First-principles data

low-density amorphous InGaZnO4 (5.53 g/cm³), O atom (bonded to 1 In and 2 Ga; to 2 In and 2 Ga without the defect; 2.28 Å from the defect) at interstitial H (charge -1; as H on metal; nearest metals Ga at 1.6 Å, In at 2.5 Å, In at 2.5 Å, Zn at 2.6 Å and Ga at 2.6 Å) by HSE06 on r2SCAN geometries (remark: such values missed their lab check; a learned potential made the glass; usually not the lowest form at this charge; the sign means little, as η is near 1) → ¹⁷O C_Q -3.16 MHz